DFT results

crystal, space group, case, functional, remark, result
ordered Si₀.₅Ge₀.₅C, "Pmn2₁, #31", -, DFT (LDA), -, hole mass (harmonic mean over directions) 0.630 m_e; energy of mixing from SiC and GeC in the P42/mnm structure 16.08 meV/atom
Ba₂SrMnO₆, "Fm-3m, #225", -, DFT-r2SCAN, doubtful: it includes the strain energy of another functional's geometry, energy of formation -2.40 eV per atom
HfSHBr, -, "tantalum substituting for hafnium in a sheet, 1 in 9", DFT-PBEsol, -, net spin moment of the cell 1 μB; largest spin moment on one atom 0.470 μB
FePdSb₄(010) slab, "P2₁/c, #14", 9.5 Å film, DFT-PBEsol, "doubtful: the cells may differ in a second way, such as a distortion that only some of them made, so their differences needn't come from the stated change", work function 4.38 eV
ordered Cs₂Te₁.₅Se₁.₅, "P1, #1", -, DFT-r2SCAN, -, volume 42.2 Å³ per atom
Fe₂Co₂PtNi(10-10) slab, "P-3m1, #164", 3.5 Å film, WC, doubtful: it includes the strain energy of another functional's geometry, surface energy 2.41 J/m²
Mn₂CoSi, "I4/mmm, #139", "neutral cobalt on the silicon site, 32-atom cell, from the pure elements", DFT-PBEsol, doubtful, defect formation energy 2.18 eV
ordered ZrZnGa₀.₅Al₀.₅, "P-6m2, #187", -, DFT-r2SCAN, -, density of states within about 0.2 eV of the Fermi level 0.345 states/eV per atom
V₁₃W₃, "Amm2, #38", "molybdenum substituting for tungsten (next to 12 V and 2 W), 1 in 6", DFT (LDA), -, density of states within about 0.4 eV of the Fermi level 1.408 states/eV per atom
Ta₄GaB(101) slab, "P4/mcc, #124", 9.6 Å film, DFT-r2SCAN, -, calculated band gap 0.00 eV
LiMn₃S₄F₂, "P-3m1, #164", -, PBEsol+DMFT, -, largest lasting moment of a d shell in the paramagnet 4.652 μB; largest instantaneous moment of a d shell 4.687 μB
3R-CuGaO₂, -, "niobium substituting for gallium, 14.3% Nb", DFT-PBEsol, doubtful, net spin moment of the cell 1.926 μB